First-principles data

monoclinic RbTl3La2In2O8 [C2/m, monoclinic] by MACE-MPA-0 (machine-learned potential) → bulk modulus K 77 GPa
orthorhombic Ca2GeS4 [Fddd, orthorhombic] by DFT-PBEsol → bulk modulus K 49 GPa
orthorhombic NbWB [Cmcm, orthorhombic] by DFT-PBEsol → bulk modulus K 296 GPa
Ag8Ga2Sb [C2/m] by MACE-MPA-0 (machine-learned potential) → bulk modulus K 69 GPa
zinc-blende AlP [F-43m] by SOGGA11 → bulk modulus K 89 GPa; vs measured: bulk modulus = 95 GPa
Ti3VAl2N2 [P3m1] by DFT-PBEsol → bulk modulus K 170 GPa
tetragonal Ti3MoGa2 [P4/mmm, tetragonal] by SevenNet-0 (machine-learned potential) → bulk modulus K 128 GPa
cubic CrAl12 [Im-3, cubic] by MACE-MPA-0 (machine-learned potential) → bulk modulus K 82 GPa
FePt4 [I4/m] by EAM (force field) → bulk modulus K 283 GPa
trigonal TaMoN2 [P-3m1, trigonal] by MACE-MPA-0 (machine-learned potential) → bulk modulus K 378 GPa
hexagonal Ti4C2AsP [P-6m2, hexagonal] by PET-OMat-S (machine-learned potential) → bulk modulus K 172 GPa
trigonal Fe2Te [P-3m1, trigonal] by DFT (LDA) → bulk modulus K 68 GPa
rhombohedral Au3TaSeS3 [R3m, rhombohedral] by PET-OMat-S (machine-learned potential) → bulk modulus K 31 GPa
NaCl-type scandium monosulfide by DFT-r2SCAN → bulk modulus K 106 GPa
orthorhombic RuCo4Ni [Amm2, orthorhombic] by MACE-MPA-0 (machine-learned potential) → bulk modulus K 215 GPa
orthorhombic CsCuZnSe2 [Cmme, orthorhombic] by PET-OMAD-S (machine-learned potential) → bulk modulus K 24 GPa
monoclinic MgCdZnTe3 [C2, monoclinic] by DFT-PBEsol → bulk modulus K 42 GPa
tetragonal Ba2MgAu [P4/mmm, tetragonal] by PET-OMat-S (machine-learned potential) → bulk modulus K 22 GPa
orthorhombic K2AgAuZrTe4 [C222, orthorhombic] by DFT-PBEsol → bulk modulus K 25 GPa
rhombohedral RuCo3Cu [R3m, rhombohedral] by PET-OMat-S (machine-learned potential) → bulk modulus K 188 GPa
Sr5CaZn4 [P4/mmm] by DFT-PBEsol → bulk modulus K 24 GPa
orthorhombic Li3TaNb2Co3Al3 [Imm2, orthorhombic] by PET-OMat-S+D3(BJ) (machine-learned potential) → bulk modulus K 156 GPa
monoclinic Ba2Sn3O8 [C2/m, monoclinic] by MACE-MPA-0 (machine-learned potential) → bulk modulus K 92 GPa
orthorhombic Nb4Mo2Si3Ge [Amm2, orthorhombic] by PET-OMat-S (machine-learned potential) → bulk modulus K 194 GPa